Calculated properties

DFT (LDA) run on LiSrP in P-6m2, -2.4% (11-20) biaxial strain finished: lowest zone-center optical phonon frequency (negative if imaginary) = 151.3 1/cm
hybrid DFT (HSE06) run on LuSeCl in F-43m finished: calculated Eg^dir = 3.088 eV, optical transition energy (median) = 7.382 eV
hybrid DFT (HSE06) run on Ag2Ga3 in P-3m1 (remark: without LO-TO splitting) finished: maximum zone-center phonon frequency (no LO-TO splitting) = 162 1/cm
DFT (r2SCAN) run on YNi4Si in Cmmm finished: a = 5.028 angstrom, b = 8.116 angstrom, lattice constant c = 3.911 angstrom, density ρ = 7.319 g/cm³, mean nearest-neighbour (NN) spacing = 2.428 angstrom
DFT-PBEsol run on La2Rh in Pnnm finished: V/N = 31.3 A^3/atom
PET-OMAD-S (machine-learned potential) run on Li4Ba3SrP4 in C2/m finished: formation energy per atom = -0.94 eV/atom
DFT-PBEsol run on SrO in F-43m, cell parameters taken from BaO finished: ε(0) = 8.9 [measured: unstrained SrO (phase not stated): static permittivity = 13.3 (ceramic, at 1 MHz)]
HSE12 run on LaSc3S4 in Pm-3m, +1.5% (001) biaxial strain finished: density of electronic states g(E) within roughly 0.2 eV on either side of the Fermi level = 0.447 states/eV per atom, strain energy = 6.992 meV atom⁻¹, mean biaxial stress (tension positive) = 3.587 GPa
r2SCAN+D3(BJ) run on C3FN in P21/m finished: lowest zone-center optical phonon frequency (negative if imaginary) = 59.07 1/cm
DFT (r2SCAN) run on LaCu5 in F-43m finished: a = 7.142 angstrom, density ρ = 8.326 g/cm³, mean nearest-neighbour (NN) spacing = 2.637 angstrom
hybrid DFT (HSE06) run on TiNiCuAl in F-43m, -0.5% biaxial strain in the (001) plane finished: V/N = 12.9 A^3/atom
hybrid DFT (HSE06) run on InAl in P21/m, on the lattice of InSn finished: calculated bandgap energy = 0.00 eV
HISS run on In3GaN4 in R-3m finished: calculated bandgap energy = 2.44 eV
DFT (LDA) run on Ni3Pd in I4/mmm finished: density of electronic states g(E) within roughly 0.2 eV on either side of the Fermi level = 1.739 states/eV per atom, Fermi velocity averaged over the Fermi surface = 2.337 10⁵ m/s, spin polarization P close to the Fermi level = -76.56 %, highest spin moment of any atom = 0.694 μ_B
DFT (LDA) run on Na3HF2 in Immm, [001] axis strained uniaxially by -1.6% finished: strain energy = 0.814 meV atom⁻¹, σ (uniaxial, tension positive) = -1.186 GPa
r2SCAN+rVV10 run on Mo4SeTe7 in Cm finished: a = 28.84 angstrom, b = 3.511 angstrom, lattice constant c = 6.080 angstrom, density ρ = 7.483 g/cm³, mean nearest-neighbour (NN) spacing = 2.674 angstrom, conventional unit cell angle β = 102.1 degrees